Relaxed structures from a DFT study of interstitial Be at the perfect 60° dislocation in Si (Fd-3m)

They can include metastable forms and reference structures, such as a clean host or a free molecule. Learned potentials proposed many of the starting structures, and made any amorphous part.

The defect in the dipole's cell (BeSi576, charge +2), relaxed in r2SCAN:
577
Lattice="18.2425 -18.9558 -1.0481 21.6862 18.9558 0.6063 0 0 15.3992" pbc="T T T"
Si 23.817 -0.405 -0.181
Si 25.956 0.441 -0.191
Si 17.626 -2.761 -0.06
Si 19.824 -16.202 0.01
Si 22.11 -15.403 0.022
Si 22.259 -5.927 0.05
Si 15.476 -3.596 0.007
Si 22.101 -3.562 -0.033
Si 24.309 -2.741 -0.012
Si 15.488 -15.427 0.071
Si 15.642 -13.077 0.136
Si 22.275 -13.034 0.071
Si 24.549 -12.272 0.112
Si 17.847 -12.246 0.089
Si 17.892 -9.887 0.107
Si 24.593 -9.878 0.109
Si 20.103 -9.085 0.082
Si 13.5 -6.828 0.145
Si 20.047 -6.722 0.051
Si 26.839 -6.654 0.123
Si 15.642 -5.948 0.087
Si 29.086 -3.313 0.142
Si 11.298 -3.178 0.143
Si 13.542 -9.146 0.176
Si 26.849 -9.079 0.168
Si 29.092 -5.766 0.187
Si 11.343 -9.875 0.342
Si 10.892 -0.93 0.331
Si 31.526 -2.643 0.354
Si 9.128 -6.144 0.481
Si 38.794 -0.43 0.511
Si 32.228 -0.34 0.456
Si 34.493 0.405 0.512
Si 6.914 -6.785 0.603
Si 9.143 -3.858 0.587
Si 34.959 2.735 0.736
Si 4.99 -2.75 0.756
Si 30.788 3.848 0.912
Si 33.025 6.776 0.88
Si 5.432 -0.414 0.967
Si 7.707 0.309 1.038
Si 1.145 0.412 0.969
Si 30.812 6.133 1.001
Si 8.4 2.618 1.134
Si 28.597 9.865 1.139
Si 29.04 0.91 1.156
Si 28.636 3.159 1.338
Si 10.842 3.287 1.343
Si 10.841 5.741 1.297
Si 26.435 6.819 1.335
Si 13.086 9.056 1.315
Si 26.398 9.137 1.306
Si 24.302 13.066 1.348
Si 17.676 5.911 1.434
Si 24.294 5.936 1.395
Si 13.094 6.631 1.361
Si 19.887 6.71 1.432
Si 19.836 9.073 1.399
Si 15.341 9.858 1.374
Si 22.047 9.876 1.376
Si 22.096 12.236 1.394
Si 15.388 12.254 1.372
Si 17.661 13.02 1.407
Si 24.457 15.417 1.416
Si 15.623 2.724 1.497
Si 22.308 2.747 1.543
Si 17.832 3.546 1.518
Si 24.457 3.584 1.476
Si 17.831 15.391 1.459
Si 20.117 16.185 1.473
Si 13.976 -0.457 1.675
Si 20.536 -0.415 1.728
Si 16.115 0.388 1.664
Si 22.712 0.405 1.735
Si 27.179 -0.301 1.755
Si 18.762 -15.397 1.946
Si 18.754 -3.568 1.881
Si 25.537 -3.503 1.944
Si 14.376 -2.807 1.927
Si 20.938 -2.761 1.87
Si 16.528 -16.238 1.971
Si 18.933 -13.038 2.002
Si 21.171 -12.238 1.997
Si 21.22 -9.87 2.006
Si 16.798 -9.095 2.036
Si 23.458 -9.082 2.023
Si 16.738 -6.742 2.012
Si 23.417 -6.703 1.986
Si 18.922 -5.928 1.968
Si 25.651 -5.888 2.024
Si 12.363 -3.905 2.047
Si 27.778 -2.614 2.001
Si 14.58 -12.257 2.066
Si 14.614 -9.92 2.095
Si 27.972 -9.925 2.112
Si 30.226 -6.626 2.136
Si 12.436 -6.187 2.123
Si 32.515 -5.887 2.245
Si 10.237 -9.162 2.306
Si 32.635 -3.502 2.283
Si 34.981 -2.765 2.344
Si 31.164 0.711 2.27
Si 10.231 -6.862 2.367
Si 35.51 -0.439 2.421
Si 8.124 -2.952 2.546
Si 37.773 0.383 2.452
Si 5.865 -5.967 2.552
Si 5.938 -3.64 2.649
Si 33.956 3.621 2.671
Si 10.845 -0.897 2.776
Si 31.757 2.931 2.765
Si 34.061 5.949 2.772
Si 2.187 -0.401 2.896
Si 4.476 0.404 2.936
Si 8.566 -0.671 2.959
Si 4.952 2.74 2.995
Si 29.715 6.832 2.975
Si 29.699 9.134 3.037
Si 7.299 3.463 3.061
Si 7.419 5.854 3.094
Si 27.549 6.053 3.24
Si 9.708 6.595 3.198
Si 11.961 9.897 3.221
Si 25.308 9.935 3.225
Si 12.149 2.623 3.323
Si 14.286 5.875 3.307
Si 16.52 6.69 3.346
Si 23.19 6.728 3.319
Si 16.481 9.071 3.309
Si 23.136 9.082 3.295
Si 18.719 9.859 3.324
Si 18.772 12.229 3.331
Si 25.344 12.261 3.259
Si 21.013 13.026 3.329
Si 25.554 2.796 3.418
Si 14.397 3.492 3.385
Si 27.637 3.728 3.364
Si 21.006 5.918 3.364
Si 21.19 15.386 3.387
Si 23.433 16.218 3.37
Si 12.69 0.305 3.503
Si 18.995 2.747 3.465
Si 21.178 3.559 3.451
Si 17.222 -0.423 3.632
Si 19.387 0.4 3.625
Si 23.92 -0.394 3.682
Si 26.085 0.487 3.678
Si 22.105 -3.556 3.816
Si 17.634 -2.766 3.796
Si 24.32 -2.742 3.838
Si 19.823 -16.198 3.861
Si 15.471 -15.426 3.9
Si 22.106 -15.395 3.872
Si 22.273 -13.03 3.92
Si 17.846 -12.248 3.934
Si 20.103 -9.084 3.93
Si 20.049 -6.719 3.897
Si 15.641 -5.955 3.942
Si 22.262 -5.923 3.897
Si 15.487 -3.6 3.852
Si 11.22 -2.998 3.857
Si 15.636 -13.073 3.969
Si 24.547 -12.268 3.959
Si 17.891 -9.888 3.954
Si 24.592 -9.876 3.957
Si 26.848 -9.08 4.016
Si 13.513 -6.869 4.049
Si 26.835 -6.655 3.97
Si 29.086 -5.77 4.031
Si 29.071 -3.321 3.979
Si 13.546 -9.179 4.053
Si 11.341 -9.903 4.198
Si 31.494 -2.649 4.187
Si 32.059 -0.318 4.203
Si 9.136 -6.096 4.318
Si 34.392 0.418 4.293
Si 6.924 -6.759 4.447
Si 9.134 -3.797 4.411
Si 38.81 -0.437 4.359
Si 5.014 -2.75 4.622
Si 34.932 2.734 4.555
Si 33.017 6.744 4.733
Si 1.136 0.418 4.817
Si 30.8 3.791 4.761
Si 5.532 -0.425 4.859
Si 30.804 6.087 4.86
Si 7.877 0.288 4.976
Si 8.433 2.623 4.994
Si 28.601 9.887 4.987
Si 26.424 6.859 5.129
Si 26.394 9.169 5.128
Si 10.857 3.295 5.201
Si 10.847 5.745 5.151
Si 24.296 5.944 5.241
Si 13.097 6.632 5.212
Si 13.087 9.057 5.166
Si 15.342 9.857 5.227
Si 22.047 9.877 5.227
Si 22.097 12.237 5.246
Si 15.39 12.25 5.225
Si 24.307 13.062 5.21
Si 15.612 2.724 5.344
Si 28.717 2.991 5.311
Si 24.453 3.59 5.334
Si 17.673 5.908 5.285
Si 19.885 6.707 5.285
Si 19.835 9.074 5.252
Si 17.663 13.01 5.261
Si 17.836 15.375 5.304
Si 24.472 15.416 5.281
Si 20.118 16.18 5.322
Si 22.305 2.753 5.39
Si 17.827 3.54 5.367
Si 13.843 -0.503 5.497
Si 16.01 0.376 5.499
Si 20.551 -0.414 5.56
Si 22.716 0.41 5.553
Si 18.759 -3.571 5.734
Si 20.942 -2.761 5.719
Si 27.234 -0.332 5.668
Si 16.507 -16.23 5.809
Si 18.754 -15.399 5.797
Si 21.168 -12.241 5.848
Si 23.412 -6.708 5.837
Si 18.93 -5.929 5.818
Si 12.291 -3.737 5.81
Si 25.531 -3.514 5.797
Si 14.378 -2.81 5.764
Si 18.927 -13.039 5.851
Si 14.6 -12.271 5.917
Si 21.216 -9.872 5.857
Si 16.804 -9.093 5.886
Si 23.455 -9.087 5.874
Si 16.746 -6.739 5.863
Si 12.387 -6.062 5.938
Si 25.648 -5.896 5.875
Si 27.779 -2.647 5.855
Si 14.631 -9.945 5.955
Si 27.973 -9.92 5.961
Si 30.225 -6.619 5.983
Si 10.239 -9.141 6.142
Si 32.512 -5.877 6.093
Si 32.63 -3.482 6.121
Si 10.221 -6.838 6.205
Si 34.979 -2.778 6.185
Si 35.492 -0.451 6.169
Si 31.37 0.663 6.214
Si 37.766 0.387 6.282
Si 5.882 -5.96 6.407
Si 8.185 -2.951 6.42
Si 29.085 0.879 6.36
Si 5.982 -3.63 6.513
Si 33.991 3.626 6.521
Si 31.812 2.934 6.622
Si 34.082 5.953 6.626
Si 2.166 -0.397 6.73
Si 4.437 0.415 6.748
Si 4.953 2.746 6.836
Si 29.709 6.843 6.814
Si 8.768 -0.727 6.916
Si 7.3 3.478 6.901
Si 7.419 5.864 6.938
Si 29.704 9.145 6.88
Si 9.708 6.602 7.047
Si 27.584 3.896 7.13
Si 27.502 6.178 7.057
Si 23.141 9.084 7.145
Si 11.962 9.901 7.071
Si 25.325 9.91 7.086
Si 25.362 12.247 7.115
Si 12.152 2.592 7.181
Si 14.393 3.482 7.239
Si 14.282 5.867 7.159
Si 21.013 5.915 7.214
Si 16.516 6.684 7.196
Si 23.197 6.731 7.17
Si 16.479 9.065 7.159
Si 18.715 9.857 7.177
Si 18.769 12.227 7.187
Si 21.008 13.024 7.181
Si 21.181 15.384 7.237
Si 23.417 16.222 7.214
Si 18.995 2.747 7.313
Si 25.568 2.794 7.261
Si 21.18 3.555 7.302
Si 17.219 -0.419 7.447
Si 12.753 0.278 7.426
Si 23.822 -0.403 7.522
Si 19.396 0.399 7.455
Si 25.966 0.444 7.505
Si 17.626 -2.761 7.639
Si 19.826 -16.201 7.708
Si 22.112 -15.402 7.722
Si 22.26 -5.926 7.749
Si 15.476 -3.596 7.706
Si 22.101 -3.56 7.666
Si 24.31 -2.74 7.686
Si 15.505 -15.427 7.777
Si 15.639 -13.073 7.829
Si 22.276 -13.034 7.771
Si 24.55 -12.272 7.812
Si 17.849 -12.247 7.788
Si 17.891 -9.887 7.805
Si 24.593 -9.877 7.808
Si 20.103 -9.084 7.782
Si 13.5 -6.829 7.844
Si 20.047 -6.721 7.75
Si 26.837 -6.653 7.822
Si 15.642 -5.948 7.786
Si 29.076 -3.315 7.839
Si 11.298 -3.178 7.842
Si 13.542 -9.147 7.872
Si 26.85 -9.079 7.868
Si 29.092 -5.77 7.885
Si 11.34 -9.868 8.04
Si 10.892 -0.93 8.03
Si 31.52 -2.663 8.061
Si 32.211 -0.339 8.138
Si 34.532 0.364 8.145
Si 9.127 -6.142 8.181
Si 38.79 -0.43 8.213
Si 6.913 -6.784 8.303
Si 9.143 -3.856 8.287
Si 34.957 2.74 8.412
Si 4.99 -2.749 8.455
Si 30.805 3.832 8.579
Si 33.02 6.782 8.56
Si 5.435 -0.414 8.668
Si 7.709 0.309 8.738
Si 1.144 0.413 8.675
Si 30.813 6.122 8.704
Si 28.998 0.931 8.785
Si 8.401 2.618 8.833
Si 28.596 9.865 8.84
Si 10.842 3.287 9.042
Si 10.841 5.741 8.996
Si 26.435 6.817 9.036
Si 13.085 9.056 9.014
Si 26.397 9.136 9.007
Si 24.302 13.065 9.048
Si 28.643 3.175 9.05
Si 17.676 5.91 9.133
Si 24.293 5.937 9.095
Si 13.094 6.63 9.06
Si 19.887 6.708 9.131
Si 19.836 9.072 9.1
Si 15.341 9.856 9.074
Si 22.046 9.875 9.076
Si 22.097 12.235 9.094
Si 15.388 12.251 9.071
Si 17.659 13.019 9.115
Si 24.458 15.416 9.116
Si 15.622 2.724 9.196
Si 22.308 2.747 9.243
Si 17.83 3.545 9.216
Si 24.459 3.584 9.176
Si 17.83 15.391 9.164
Si 20.116 16.184 9.177
Si 13.975 -0.458 9.374
Si 20.537 -0.415 9.427
Si 16.114 0.387 9.363
Si 22.714 0.405 9.436
Si 27.178 -0.309 9.464
Si 18.773 -15.392 9.647
Si 18.753 -3.569 9.58
Si 25.532 -3.503 9.644
Si 14.376 -2.808 9.626
Si 20.938 -2.762 9.57
Si 16.538 -16.226 9.68
Si 18.934 -13.032 9.703
Si 21.173 -12.236 9.697
Si 21.22 -9.868 9.706
Si 16.797 -9.097 9.736
Si 23.459 -9.082 9.723
Si 16.736 -6.743 9.712
Si 23.416 -6.702 9.686
Si 18.921 -5.929 9.667
Si 25.651 -5.888 9.724
Si 12.363 -3.906 9.746
Si 27.777 -2.62 9.703
Si 14.586 -12.261 9.766
Si 14.609 -9.921 9.795
Si 27.972 -9.926 9.812
Si 30.223 -6.628 9.837
Si 12.435 -6.188 9.822
Si 32.513 -5.897 9.946
Si 10.235 -9.16 10.004
Si 32.626 -3.511 9.989
Si 34.963 -2.769 10.047
Si 31.092 0.682 9.996
Be 33.397 1.233 9.968
Si 10.229 -6.86 10.066
Si 35.496 -0.428 10.129
Si 8.124 -2.952 10.246
Si 37.775 0.401 10.155
Si 5.865 -5.965 10.251
Si 5.938 -3.639 10.348
Si 33.968 3.64 10.381
Si 10.845 -0.898 10.476
Si 31.729 2.936 10.483
Si 34.05 5.987 10.462
Si 2.19 -0.402 10.597
Si 4.478 0.404 10.636
Si 8.567 -0.67 10.659
Si 4.954 2.74 10.694
Si 29.713 6.826 10.674
Si 29.698 9.131 10.736
Si 7.301 3.463 10.76
Si 7.42 5.854 10.793
Si 27.548 6.05 10.942
Si 9.709 6.595 10.898
Si 11.96 9.894 10.921
Si 25.307 9.934 10.925
Si 12.149 2.623 11.022
Si 14.285 5.874 11.006
Si 16.52 6.689 11.045
Si 23.188 6.727 11.019
Si 16.481 9.069 11.009
Si 23.136 9.081 10.994
Si 18.719 9.857 11.024
Si 18.774 12.226 11.033
Si 25.345 12.26 10.958
Si 21.014 13.025 11.029
Si 25.554 2.796 11.12
Si 14.396 3.492 11.085
Si 21.175 3.558 11.148
Si 27.641 3.725 11.081
Si 21.005 5.916 11.063
Si 21.192 15.385 11.088
Si 23.434 16.217 11.07
Si 12.69 0.304 11.203
Si 18.992 2.747 11.162
Si 17.221 -0.424 11.33
Si 19.385 0.4 11.324
Si 23.921 -0.393 11.383
Si 26.089 0.489 11.388
Si 22.104 -3.555 11.516
Si 17.634 -2.767 11.496
Si 24.32 -2.741 11.54
Si 19.827 -16.198 11.561
Si 15.486 -15.415 11.608
Si 22.109 -15.395 11.571
Si 22.274 -13.029 11.62
Si 17.848 -12.244 11.636
Si 20.104 -9.082 11.63
Si 20.049 -6.718 11.597
Si 15.641 -5.955 11.642
Si 22.262 -5.922 11.597
Si 15.487 -3.601 11.552
Si 11.22 -2.998 11.556
Si 15.636 -13.063 11.677
Si 24.547 -12.268 11.659
Si 17.891 -9.884 11.655
Si 24.592 -9.876 11.657
Si 26.848 -9.08 11.716
Si 13.512 -6.869 11.749
Si 26.833 -6.656 11.672
Si 29.084 -5.775 11.733
Si 29.06 -3.325 11.685
Si 13.545 -9.18 11.755
Si 11.339 -9.899 11.895
Si 31.485 -2.666 11.892
Si 32.027 -0.325 11.935
Si 9.136 -6.096 12.019
Si 34.388 0.428 12.042
Si 6.923 -6.757 12.144
Si 9.135 -3.798 12.111
Si 38.803 -0.437 12.062
Si 5.015 -2.75 12.321
Si 34.937 2.765 12.284
Si 33.013 6.746 12.443
Si 1.133 0.419 12.512
Si 30.8 3.781 12.514
Si 5.535 -0.425 12.558
Si 30.802 6.084 12.558
Si 7.879 0.287 12.676
Si 8.434 2.623 12.694
Si 28.599 9.889 12.684
Si 26.422 6.858 12.832
Si 26.394 9.169 12.827
Si 10.858 3.295 12.901
Si 10.847 5.745 12.851
Si 24.294 5.943 12.939
Si 13.097 6.632 12.911
Si 13.087 9.056 12.866
Si 15.343 9.854 12.926
Si 22.047 9.875 12.927
Si 15.391 12.246 12.925
Si 22.099 12.236 12.946
Si 24.308 13.061 12.909
Si 15.611 2.723 13.043
Si 28.71 2.971 13.027
Si 24.446 3.588 13.032
Si 17.673 5.907 12.985
Si 19.885 6.705 12.985
Si 19.835 9.071 12.951
Si 17.662 13.014 12.957
Si 17.834 15.382 13.007
Si 24.474 15.415 12.98
Si 20.117 16.18 13.02
Si 22.299 2.752 13.086
Si 17.827 3.539 13.066
Si 13.843 -0.503 13.197
Si 16.01 0.376 13.198
Si 20.549 -0.415 13.258
Si 22.713 0.41 13.252
Si 18.759 -3.571 13.434
Si 20.941 -2.762 13.42
Si 27.238 -0.329 13.38
Si 16.514 -16.229 13.519
Si 18.757 -15.398 13.494
Si 21.169 -12.24 13.548
Si 23.412 -6.707 13.537
Si 18.93 -5.929 13.519
Si 12.291 -3.737 13.51
Si 25.531 -3.514 13.499
Si 14.378 -2.811 13.464
Si 18.928 -13.038 13.553
Si 14.6 -12.267 13.627
Si 21.217 -9.872 13.557
Si 16.804 -9.091 13.588
Si 23.456 -9.087 13.574
Si 16.747 -6.738 13.563
Si 12.387 -6.062 13.638
Si 25.647 -5.896 13.577
Si 27.778 -2.646 13.564
Si 14.632 -9.942 13.657
Si 27.973 -9.921 13.661
Si 30.224 -6.62 13.686
Si 10.24 -9.145 13.845
Si 32.513 -5.878 13.789
Si 32.631 -3.486 13.828
Si 10.221 -6.841 13.904
Si 34.977 -2.765 13.881
Si 31.364 0.661 13.949
Si 35.48 -0.435 13.964
Si 37.761 0.392 13.981
Si 5.882 -5.96 14.106
Si 8.186 -2.952 14.12
Si 29.083 0.873 14.109
Si 5.982 -3.63 14.212
Si 33.997 3.636 14.257
Si 34.081 5.961 14.333
Si 2.166 -0.397 14.425
Si 4.437 0.415 14.444
Si 31.819 2.934 14.366
Si 4.953 2.745 14.536
Si 29.706 6.845 14.515
Si 8.768 -0.727 14.617
Si 7.3 3.478 14.6
Si 7.419 5.864 14.638
Si 29.702 9.147 14.574
Si 9.708 6.602 14.746
Si 27.57 3.89 14.836
Si 27.501 6.173 14.757
Si 23.142 9.084 14.845
Si 11.961 9.901 14.771
Si 25.325 9.911 14.785
Si 25.363 12.247 14.814
Si 12.152 2.591 14.882
Si 14.394 3.482 14.939
Si 14.282 5.867 14.859
Si 21.013 5.915 14.914
Si 16.517 6.684 14.896
Si 23.197 6.73 14.87
Si 16.479 9.064 14.859
Si 18.716 9.857 14.873
Si 18.769 12.227 14.882
Si 21.009 13.024 14.878
Si 21.182 15.383 14.936
Si 23.418 16.222 14.911
Si 18.995 2.747 15.013
Si 25.557 2.791 14.956
Si 21.179 3.555 15.002
Si 17.22 -0.419 15.146
Si 12.753 0.278 15.126
Si 19.396 0.399 15.154
